First-principles data

formula	system	method	average P–O bond length over 3 bonds to the defect P [angstrom]
hafnon (HfSiO4)	substitutional phosphorus impurity at the silicon site complexed with a substitutional titanium impurity at the hafnium site, charge state -2, C1 symmetry	PBEsol at r2SCAN's lattice	1.584